{"compound": "gas-phase adduct of TaCl5 with N2H4 preceding protonolysis to Ta(NH2NH)Cl4 and HCl", "system": "spin-zero state", "method": "ωB97M-V//ωB97X-D3(BJ)", "remark": "not checked against measurements", "enthalpy at 298 K with respect to the infinitely separated reactants [kJ/mol]": -126.5}
{"compound": "Ti solute atom at the Σ9 (221) symmetric tilt grain boundary about the [1-10] axis in body-centred cubic Mo", "system": "one Mo atom replaced by solute per 0.89 nm² of GB, 2.3 Å from the boundary plane", "method": "r²SCAN", "remark": "this method missed its lab check", "energy of the segregated solute minus that of the solute on a substitutional site in bulk Mo [eV]": 0.02}